Crystal	Symmetry	Functional	Enthalpy of mixing ΔH$_{mix}$ from the R$\bar{3}$ end members Nb$_{2}$O$_{3}$ and Ta$_{2}$O$_{3}$ [meV per atom]
ordered Ta$_{0.25}$Nb$_{1.75}$O$_{3}$	R3	HSE06	-21.52